Calculated properties

- Ca₂Au₃InAl₄ [P4̄m2], Ge at the In position, on 1 of 4 sublattice sites: HSE03 density of electronic states g(E) within roughly 0.4 eV on either side of the Fermi level 0.345 states/eV per atom
- FrLi2P [Pmmn]: mBEEF heat of formation -0.64 eV/atom
- CdCN2 [R-3m], Fe substituting for Cd, 1 in 13: r²SCAN a 3.522 angstrom, unit cell dimension c 14.52 angstrom, mean dopant-site bond length (CN = 6) 2.208 angstrom, lattice volume change on a per-atom basis -1.610 %
- α-sodium metathioantimonite (001), film thickness 14.2 Å: r²SCAN+rVV10+SOC (remark: doubtful: it includes the strain energy of another functional's geometry) surface formation energy 0.33 J m-2
- Pt3B2 [R-3c], (10-10) surface, 3.4 Å film: MGGAC density of electronic states g(E) within roughly 0.2 eV on either side of the Fermi level 0.302 states/eV per atom
- Y2GaTe [Cmcm], (001) surface, 10.3 Å film: HISS (remark: doubtful: it includes the strain energy of another functional's geometry) surface formation energy 1.12 J m-2
- NiBiF₅ [C2/c], Sn at the Bi position, on 1 of 4 sublattice sites: PBEsol (remark: not the ground state) net spin magnetisation per cell 7 Bohr magnetons, highest spin magnetic moment among all atomic sites 1.615 Bohr magnetons
- CaPtZnAl2 [I4mm], neutral Pt vacancy, 25-atom cell: r²SCAN mean radial shift ⟨Δr⟩ of the defect's first neighbours (negative if inward) -0.024 angstrom, maximum atomic displacement in the host lattice 0.165 angstrom
- Bi₂In₂Sb₂Te₉, freestanding sheet: PBEsol IP 5.14 eV
- Sc₂Co₂Si [C2/c]: LDA (remark: doubtful: it includes the strain energy of another functional's geometry) heat of formation -0.69 eV/atom
- NbW₃Mo₆ [P2₁/m]: HSE06 (remark: doubtful: it includes the strain energy of another functional's geometry) heat of formation -0.05 eV/atom
- FeN4 [P-1], (110) surface, 5.3 Å film: HSE06 (remark: doubtful) conduction band minimum below the vacuum level 5.18 eV
- BaAu2GaGe [I-4m2], In substituting for Ga, 11.1% In: r²SCAN a 4.639 angstrom, unit cell dimension c 10.86 angstrom, mean dopant-site bond length (CN = 4) 2.759 angstrom, lattice volume change on a per-atom basis 0.846 %
- MgCdZn2Te4 [P3m1]: PET-MAD-S 1.6 (machine-learned potential) arithmetic mean of the Voigt and Reuss shear moduli 17.16 GPa, E_VRH 45.16 GPa, C11 64.88 GPa, C12 29.58 GPa, C13 24.83 GPa, C33 80.05 GPa
- ZrNiSi [I4/mmm]: PBEsol+DMFT largest long-lived d-shell local moment in the paramagnetic state 0.102 Bohr magnetons, instantaneous d-shell moment (maximum over sites) 1.015 Bohr magnetons, quasiparticle mass renormalization 1.216
- PbCuF₄ [C2/m]: PBEsol frequency of the lowest Γ-point optical mode (negative values denote imaginary frequencies) 83.91 cm-1